{"formula": "Pb(OH)2 (lead hydroxide)", "sg": "Pna21, #33", "xc": "DFT-HSE06", "calculated Eg^dir [eV]": 4.05}